First-principles data

Formula; Symmetry; Theory; Atomic volume [Å³ per atom]
NbNiB₂; Pnma; r2SCAN; 10
CsNaPtBr6; P312; r2SCAN+rVV10; 37
La₂Ni₄CuAs₃; P4̄m2; r2SCAN; 17
RuRh5Al6; Immm; r2SCAN; 13
MgAuBi; F4̄3m; r2SCAN+rVV10; 24
AuGe₂Te₄; P4̄2m; r2SCAN+rVV10; 31
Au8Zn2Ga; C2/m; r2SCAN; 17
Ru2Rh5Pt2; P-1; r2SCAN; 14
RbTiBr₅; Imm2; r2SCAN+rVV10; 41
Ba2Cm(BO3)2Cl; P21/m; r2SCAN; 17
Li₄Sm₃HoSe₈; R3̄m; r2SCAN; 24
Tl3CeSm2S6; C2/m; r2SCAN+rVV10; 27
TiMnRuSb; F4̄3m; r2SCAN; 14
Mg₅In₆Ga; Immm; r2SCAN; 23
VMo₂Pd₈; C2/m; r2SCAN; 15
Ta2RhPd; I4/mmm; r2SCAN; 16
Bi₂CuPdO₆; P2₁/c; r2SCAN; 13
BaSr2Bi2; P-3m1; r2SCAN+rVV10; 44
CaAg2Si2; P4/nmm; r2SCAN; 19
Pd7PtAg4; P-1; r2SCAN; 16
La₂Pd₃Sb; P6₃/mmc; r2SCAN; 24
TlAuBr6; P-1; r2SCAN+rVV10; 32
InTa3Se6; P63/mcm; r2SCAN+rVV10; 25
Fe6SiB2; Immm; r2SCAN; 10